Calculated properties

LiCu₅Al₆Te₁₂ (C2) by a photovoltaic cell's simulation (drift-diffusion, with HSE06's gap and AMSET on r2SCAN's bands) -> PCE under a 520 nm laser 58.7 %, FF (laser, λ = 520 nm) 86 %, Isc per watt of incident laser power at 520 nm 405 mA/W, PV cell open circuit voltage under laser light (λ = 520 nm) 1.69 V
LiInTe₂ (P-4m2) by a photovoltaic cell's simulation (drift-diffusion, with HSE06's gap and AMSET on r2SCAN's bands) -> PCE under a 520 nm laser 36.2 %, FF (laser, λ = 520 nm) 84 %, Isc per watt of incident laser power at 520 nm 399 mA/W, PV cell open circuit voltage under laser light (λ = 520 nm) 1.08 V
CsBiSe₂ (C2/c), light: 520, lifetime: 1, gap: HSE06, bands: semilocal by a photovoltaic cell's simulation (drift-diffusion, with HSE06's gap and AMSET on r2SCAN's bands) -> PCE under a 520 nm laser 38.7 %, PV cell open circuit voltage under laser light (λ = 520 nm) 1.39 V, Isc per watt of incident laser power at 520 nm 368 mA/W, FF (laser, λ = 520 nm) 76 %
Cs3YBi2Se6 (C2/m), light: 520, lifetime: 1, gap: G0W0, bands: semilocal by a photovoltaic cell's simulation (drift-diffusion, with G0W0's gap and AMSET on r2SCAN's bands) -> PCE under a 520 nm laser 4.4 %, PV cell open circuit voltage under laser light (λ = 520 nm) 1.48 V, Isc per watt of incident laser power at 520 nm 64 mA/W, FF (laser, λ = 520 nm) 46 %
LiGa2AsSe2 (I-4m2), light: 520, lifetime: 1, gap: HSE06, bands: semilocal by a photovoltaic cell's simulation (drift-diffusion, with HSE06's gap and AMSET on r2SCAN's bands) -> PCE under a 520 nm laser 43.7 %, PV cell open circuit voltage under laser light (λ = 520 nm) 1.30 V, Isc per watt of incident laser power at 520 nm 395 mA/W, FF (laser, λ = 520 nm) 85 %
Cs₃LaBi₂Se₆ (C2/m), light: 520, lifetime: 1, gap: HSE06, bands: semilocal by a photovoltaic cell's simulation (drift-diffusion, with HSE06's gap and AMSET on r2SCAN's bands) -> PCE under a 520 nm laser 27.3 %, PV cell open circuit voltage under laser light (λ = 520 nm) 1.45 V, Isc per watt of incident laser power at 520 nm 264 mA/W, FF (laser, λ = 520 nm) 71 %
MgCdGe₂P₄ (Pc) by a photovoltaic cell's simulation (drift-diffusion, with HSE06's gap and AMSET on r2SCAN's bands) -> PCE under a 520 nm laser 43.0 %, FF (laser, λ = 520 nm) 78 %, Isc per watt of incident laser power at 520 nm 381 mA/W, PV cell open circuit voltage under laser light (λ = 520 nm) 1.44 V
BaHfN₂ (P4/nmm), light: 520, lifetime: 1, gap: HSE06, bands: semilocal by a photovoltaic cell's simulation (drift-diffusion, with HSE06's gap and AMSET on r2SCAN's bands) -> PCE under a 520 nm laser 59.9 %, PV cell open circuit voltage under laser light (λ = 520 nm) 1.73 V, Isc per watt of incident laser power at 520 nm 400 mA/W, FF (laser, λ = 520 nm) 86 %
MgIn₂Te₄ (I-4), light: 520, lifetime: 1, gap: G0W0, bands: semilocal by a photovoltaic cell's simulation (drift-diffusion, with G0W0's gap and AMSET on r2SCAN's bands) -> PCE under a 520 nm laser 59.2 %, PV cell open circuit voltage under laser light (λ = 520 nm) 1.68 V, Isc per watt of incident laser power at 520 nm 404 mA/W, FF (laser, λ = 520 nm) 87 %
AsTeCl (R3m), light: 520, lifetime: 1, gap: HSE06, bands: semilocal by a photovoltaic cell's simulation (drift-diffusion, with HSE06's gap and AMSET on r2SCAN's bands) -> PCE under a 520 nm laser 41.1 %, PV cell open circuit voltage under laser light (λ = 520 nm) 1.17 V, Isc per watt of incident laser power at 520 nm 416 mA/W, FF (laser, λ = 520 nm) 85 %
ordered In₀.₂₅Ga₀.₇₅N (I-42m), light: 520, lifetime: 1, gap: HSE06, bands: semilocal by a photovoltaic cell's simulation (drift-diffusion, with HSE06's gap and AMSET on r2SCAN's bands) -> PCE under a 520 nm laser 61.6 %, PV cell open circuit voltage under laser light (λ = 520 nm) 1.72 V, Isc per watt of incident laser power at 520 nm 406 mA/W, FF (laser, λ = 520 nm) 89 %
ThTe₂I₂ (P-1), light: 520, lifetime: 1, gap: HSE06, bands: semilocal by a photovoltaic cell's simulation (drift-diffusion, with HSE06's gap and AMSET on r2SCAN's bands) -> PCE under a 520 nm laser 33.0 %, PV cell open circuit voltage under laser light (λ = 520 nm) 1.33 V, Isc per watt of incident laser power at 520 nm 359 mA/W, FF (laser, λ = 520 nm) 69 %